Computed values

With PBEsol on rescaled r2SCAN geometries, we obtain for the He interstitial in TaC (tantalum(IV) carbide) (Fm-3m) (in equilibrium with helium at 1 bar, assuming no compound precipitates) (remark: not checked against measurements) a log10 of the solubility in He atoms per host atom (100 °C) of -87.2, a log10 of the solubility in He atoms per host atom (400 °C) of -51.3 and a log10 of the solubility in He atoms per host atom (800 °C) of -34.6.

With RPBE on rescaled r2SCAN geometries, we obtain for He trapped at a vacancy in Ta (P42/mnm) (the lowest of the inequivalent Ta sites, vacancies in equilibrium, under 1 bar of He, if no compound forms) (remark: not checked against measurements) a log10 of the solubility in He atoms per host atom (100 °C) of -71.4, a log10 of the solubility in He atoms per host atom (400 °C) of -42.4 and a log10 of the solubility in He atoms per host atom (800 °C) of -28.9.

Calculations on the He interstitial in TiAl (titanium monoaluminide) (P4/mmm) (in equilibrium with helium at 1 bar, assuming no compound precipitates) with PBEsol on rescaled r2SCAN geometries (remark: not checked against measurements; run without spin, though r2SCAN would give the crystal moments) yield a log10 of the solubility in He atoms per host atom (100 °C) of -51.4, a log10 of the solubility in He atoms per host atom (400 °C) of -31.1 and a log10 of the solubility in He atoms per host atom (800 °C) of -21.7.